DFT results

## Cd2Ga2S5 in C2
DFT-r2SCAN results
theoretical energy gap: 2.28 eV

## Co2GeO6 in P42/mnm
DFT-r2SCAN results
energy advantage of parallel spin alignment over the best alternative arrangement: 10 meV per magnetic atom

## Ge2Ni2Pd in Cmcm
DFT-r2SCAN results
net magnetization: 0.00 μB/atom

## Co2ScSi in Fm-3m
DFT-r2SCAN results
theoretical energy gap: 0.00 eV

## Br2Cl14CsMg5Rb5 in I4mm
r²SCAN+rVV10 results
ΔHf: -2.24 eV atom⁻¹

## Pt27Cu5 in P4/mmm
DFT-r2SCAN results
ρ: 19.64 g/cm3
energy above the convex hull of competing phases: -1 meV atom⁻¹
cohesive energy: 5.50 eV atom⁻¹
total density of states (TDOS) at EF: 1.06 per eV per atom

## S2SeZn3 in I-4m2, (116) face
DFT-r2SCAN results
surface energy σ: 0.49 J/m²

## BaHf2O6Pb in Fm-3m
DFT-r2SCAN results
net magnetization: 0.00 μB/atom

## ZrRhGe in Pnma, (201) surface
DFT-r2SCAN results
workfunction: 3.99 eV

## Ag6Cl8V in Fm-3m
r²SCAN+rVV10 results
ρ: 4.97 g/cm3
energy above the convex hull of competing phases: 23 meV atom⁻¹
cohesive energy: 3.17 eV atom⁻¹

## Ce2Ge4O16PbTh in P1
DFT-r2SCAN results
compression modulus: 128 GPa

## Ir2MgO4 in Fd-3m
DFT-r2SCAN results
ρ: 9.66 g/cm3
energy above the convex hull of competing phases: 261 meV atom⁻¹
cohesive energy: 5.10 eV atom⁻¹

## GaVO4 (gallium vanadate) in I-4
DFT-r2SCAN results
ΔHf: -2.29 eV atom⁻¹

## Ca4NdV3O13 in P-3
r²SCAN+U results
modulus of rigidity (G): 34 GPa
modulus of elasticity: 88 GPa

## As6Fe12K in P-31m
DFT-r2SCAN results
V/N: 15.4 Å³/atom

## GaSi3Zr2 in Amm2
DFT-r2SCAN results
modulus of rigidity (G): 95 GPa
modulus of elasticity: 228 GPa

## Al8C7Zr in R-3m, V_Al× defect, Al-rich
DFT-r2SCAN results
formation enthalpy: 4.50 eV

## MnRh2SbZn in P4/nmm
DFT-r2SCAN results
theoretical energy gap: 0.00 eV

## tetragonal BiOI in P4/nmm
an optimally tuned hybrid with spin-orbit coupling results
theoretical energy gap: 2.32 eV
lab value: band gap = 1.89 eV

## Lu2Hf3Si4 in Pnma
DFT-r2SCAN results
compression modulus: 125 GPa

## GaMoTe3 in P3
r²SCAN+D4 results
V/N: 28.8 Å³/atom

## Be5Ge2N10Si3 in P21
DFT-r2SCAN results
net magnetization: 0.00 μB/atom

## Al2Hf3N6 in R-3m
r²SCAN+rVV10 results
ΔHf: -1.74 eV atom⁻¹

## GaCr(BO3)2 in R-3
DFT-HSE06 results
theoretical energy gap: 5.11 eV